First-principles data

r2SCAN+rVV10 run on F in place of N at the 180° domain wall on (21-30) in wurtzite GaN, an IDB* with a kink every 2½ cells, whose step moves those kinks, charge +2, one defect per 87 Å² of wall (remark: not checked against measurements; uncorrected for its images' field, which can attract the wall) finished: barrier for the wall to step through the defect (easier direction) = 0.692 eV, barrier for the wall to step through the defect (harder direction) = 0.698 eV, highest overall climb for the wall to pass the defect (easier direction) = 1.498 eV, highest overall climb for the wall to pass the defect (harder direction) = 1.590 eV
HSE06 on r2SCAN+rVV10 geometries run on Mg on the Hf sublattice at the 180° domain boundary on (100) in polar orthorhombic HfO2 (Pca2_1, No. 29), with the tetragonal pattern kept and the polar layers in register, charge -2, defect at (0, 0, 0) of the non-polar parent's cell, one defect per 51 Å² of wall, wall moving with oxygen staying in its cation tetrahedron (remark: not checked against measurements; the fixed cell favours places midway through a step; depends on the cell's width; uncorrected for its images' field, which can attract the wall) finished: barrier for the wall to step through the defect (easier direction) = 0.289 eV, barrier for the wall to step through the defect (harder direction) = 0.295 eV, highest overall climb for the wall to pass the defect (easier direction) = 0.352 eV, highest overall climb for the wall to pass the defect (harder direction) = 0.359 eV